Calculated properties

DFT (PBE) run on SnSi2Ge3 in P3m1, Ga substituting for Si (site 2 of 2), 1 in 8 finished: substitution energy E_sub = -0.22 eV
PET-OMat-S (machine-learned potential) run on chalcopyrite CuAlS2 in I-42d, Ga substituting for Al, 1 in 8 finished: substitution energy E_sub = 0.97 eV